Relaxed structures from a DFT study of Si (P63/mmc); hexagonal-diamond structure, in tension along [10-10]

They can include metastable forms, forms that only their symmetry keeps from distorting, and reference structures, such as a clean host or a free molecule. Many lattices were held, and may come from another functional.

The crystal (Si), relaxed in r2SCAN with its tensile strain held at 1% and its other strains free:
{"group": "Cmcm", "cell": {"a": 3.82, "b": 6.699, "c": 6.329}, "sites": [["Si", "8f", 0, 0.3339, 0.5628]]}

The crystal (Si), relaxed in r2SCAN with its tensile strain held at 2.5% and its other strains free:
{"group": "Cmcm", "cell": {"a": 3.808, "b": 6.798, "c": 6.318}, "sites": [["Si", "8f", 0, 0.1654, 0.0623]]}

The crystal (Si), relaxed in r2SCAN with its tensile strain held at 5% and its other strains free:
{"group": "Cmcm", "cell": {"a": 3.789, "b": 6.964, "c": 6.299}, "sites": [["Si", "8f", 0, 0.1644, 0.0615]]}

The crystal (Si), relaxed in r2SCAN with its tensile strain held at 7.5% and its other strains free:
{"group": "Cmcm", "cell": {"a": 3.773, "b": 7.13, "c": 6.282}, "sites": [["Si", "8f", 0, 0.3364, 0.5609]]}

The crystal (Si), relaxed in r2SCAN with its tensile strain held at 10% and its other strains free:
{"group": "Cmcm", "cell": {"a": 3.759, "b": 7.295, "c": 6.264}, "sites": [["Si", "8f", 0, 0.1632, 0.0603]]}

The crystal (Si), relaxed in r2SCAN with its tensile strain held at 12.5% and its other strains free:
{"group": "Cmcm", "cell": {"a": 3.743, "b": 7.461, "c": 6.243}, "sites": [["Si", "8f", 0, 0.1628, 0.0598]]}

The crystal (Si), relaxed in r2SCAN with its tensile strain held at 15% and its other strains free:
{"group": "Cmcm", "cell": {"a": 3.726, "b": 7.627, "c": 6.22}, "sites": [["Si", "8f", 0, 0.3373, 0.5592]]}

The crystal (Si), relaxed in r2SCAN with its tensile strain held at 17.5% and its other strains free:
{"group": "Cmcm", "cell": {"a": 3.71, "b": 7.793, "c": 6.196}, "sites": [["Si", "8f", 0, 0.3371, 0.5586]]}

The crystal (Si), relaxed in r2SCAN with its tensile strain held at 20% and its other strains free:
{"group": "Cmcm", "cell": {"a": 3.682, "b": 7.959, "c": 6.166}, "sites": [["Si", "8f", 0, 0.1628, 0.0581]]}

The crystal (Si), relaxed in r2SCAN with its tensile strain held at 25% and its other strains free:
{"group": "Cmcm", "cell": {"a": 3.604, "b": 8.29, "c": 6.093}, "sites": [["Si", "8f", 0, 0.3378, 0.5566]]}

The crystal (Si), relaxed in r2SCAN with its tensile strain held at 27.5% and its other strains free:
{"group": "Cmcm", "cell": {"a": 3.567, "b": 8.456, "c": 6.037}, "sites": [["Si", "8f", 0, 0.3381, 0.5552]]}

The crystal (Si), relaxed in r2SCAN with its tensile strain held at 22.5% and its other strains free:
{"group": "Cmcm", "cell": {"a": 3.641, "b": 8.125, "c": 6.125}, "sites": [["Si", "8f", 0, 0.1623, 0.0573]]}

The crystal (Si), relaxed in PBEsol with its tensile strain held at 1% and its other strains free:
{"group": "Cmcm", "cell": {"a": 3.817, "b": 6.694, "c": 6.319}, "sites": [["Si", "8f", 0, 0.334, 0.5627]]}

The crystal (Si), relaxed in PBEsol with its tensile strain held at 2.5% and its other strains free:
{"group": "Cmcm", "cell": {"a": 3.803, "b": 6.793, "c": 6.305}, "sites": [["Si", "8f", 0, 0.1652, 0.0621]]}

The crystal (Si), relaxed in PBEsol with its tensile strain held at 5% and its other strains free:
{"group": "Cmcm", "cell": {"a": 3.782, "b": 6.959, "c": 6.283}, "sites": [["Si", "8f", 0, 0.3359, 0.5613]]}

The crystal (Si), relaxed in PBEsol with its tensile strain held at 7.5% and its other strains free:
{"group": "Cmcm", "cell": {"a": 3.761, "b": 7.125, "c": 6.259}, "sites": [["Si", "8f", 0, 0.3369, 0.5605]]}

The crystal (Si), relaxed in PBEsol with its tensile strain held at 10% and its other strains free:
{"group": "Cmcm", "cell": {"a": 3.738, "b": 7.29, "c": 6.232}, "sites": [["Si", "8f", 0, 0.3379, 0.5598]]}

The crystal (Si), relaxed in PBEsol with its tensile strain held at 12.5% and its other strains free:
{"group": "Cmcm", "cell": {"a": 3.716, "b": 7.456, "c": 6.201}, "sites": [["Si", "8f", 0, 0.3386, 0.5589]]}

The crystal (Si), relaxed in PBEsol with its tensile strain held at 15% and its other strains free:
{"group": "Cmcm", "cell": {"a": 3.686, "b": 7.622, "c": 6.16}, "sites": [["Si", "8f", 0, 0.3396, 0.5581]]}

The crystal (Si), relaxed in PBEsol with its tensile strain held at 17.5% and its other strains free:
{"group": "Cmcm", "cell": {"a": 3.65, "b": 7.787, "c": 6.114}, "sites": [["Si", "8f", 0, 0.3404, 0.5569]]}

The crystal (Si), relaxed in PBEsol with its tensile strain held at 22.5% and its other strains free:
{"group": "Cmcm", "cell": {"a": 3.523, "b": 8.119, "c": 5.988}, "sites": [["Si", "8f", 0, 0.1563, 0.0541]]}

The crystal (Si), relaxed in PBEsol with its tensile strain held at 20% and its other strains free:
{"group": "Cmcm", "cell": {"a": 3.589, "b": 7.953, "c": 6.052}, "sites": [["Si", "8f", 0, 0.1579, 0.0556]]}

The crystal (Si), relaxed in RPBE with its tensile strain held at 1% and its other strains free:
{"group": "Cmcm", "cell": {"a": 3.863, "b": 6.773, "c": 6.388}, "sites": [["Si", "8f", 0, 0.1661, 0.0626]]}

The crystal (Si), relaxed in RPBE with its tensile strain held at 2.5% and its other strains free:
{"group": "Cmcm", "cell": {"a": 3.851, "b": 6.874, "c": 6.376}, "sites": [["Si", "8f", 0, 0.1654, 0.0621]]}

The crystal (Si), relaxed in RPBE with its tensile strain held at 5% and its other strains free:
{"group": "Cmcm", "cell": {"a": 3.832, "b": 7.041, "c": 6.359}, "sites": [["Si", "8f", 0, 0.1644, 0.0614]]}

The crystal (Si), relaxed in RPBE with its tensile strain held at 7.5% and its other strains free:
{"group": "Cmcm", "cell": {"a": 3.818, "b": 7.209, "c": 6.341}, "sites": [["Si", "8f", 0, 0.1638, 0.0607]]}

The crystal (Si), relaxed in RPBE with its tensile strain held at 10% and its other strains free:
{"group": "Cmcm", "cell": {"a": 3.804, "b": 7.377, "c": 6.323}, "sites": [["Si", "8f", 0, 0.1633, 0.0601]]}

The crystal (Si), relaxed in RPBE with its tensile strain held at 12.5% and its other strains free:
{"group": "Cmcm", "cell": {"a": 3.789, "b": 7.544, "c": 6.3}, "sites": [["Si", "8f", 0, 0.163, 0.0595]]}

The crystal (Si), relaxed in RPBE with its tensile strain held at 15% and its other strains free:
{"group": "Cmcm", "cell": {"a": 3.773, "b": 7.712, "c": 6.278}, "sites": [["Si", "8f", 0, 0.163, 0.0589]]}

The crystal (Si), relaxed in RPBE with its tensile strain held at 17.5% and its other strains free:
{"group": "Cmcm", "cell": {"a": 3.753, "b": 7.88, "c": 6.249}, "sites": [["Si", "8f", 0, 0.1631, 0.0582]]}

The crystal (Si), relaxed in RPBE with its tensile strain held at 20% and its other strains free:
{"group": "Cmcm", "cell": {"a": 3.727, "b": 8.047, "c": 6.219}, "sites": [["Si", "8f", 0, 0.163, 0.0576]]}

The crystal (Si), relaxed in RPBE with its tensile strain held at 25% and its other strains free:
{"group": "Cmcm", "cell": {"a": 3.648, "b": 8.382, "c": 6.139}, "sites": [["Si", "8f", 0, 0.1625, 0.0559]]}

The crystal (Si), relaxed in RPBE with its tensile strain held at 27.5% and its other strains free:
{"group": "Cmcm", "cell": {"a": 3.607, "b": 8.55, "c": 6.084}, "sites": [["Si", "8f", 0, 0.162, 0.0544]]}

The crystal (Si), relaxed in RPBE with its tensile strain held at 22.5% and its other strains free:
{"group": "Cmcm", "cell": {"a": 3.686, "b": 8.215, "c": 6.177}, "sites": [["Si", "8f", 0, 0.1625, 0.0567]]}
